a-SiO₂, one HF molecule, most stable site in a single supercell, center 2.78 Å from the nearest unperturbed host atom, shortest guest–host distance d(H–O) = 1.78 Å, static by r²SCAN+rVV10 (remark: a learned potential made the glass) -> sum of the net Bader charges of the molecule's atoms -0.03 e, separation of the bonded atoms in the molecule 0.948 Å, maximum atomic displacement of the glass 0.12 Å, strain energy stored in the glass 0.07 eV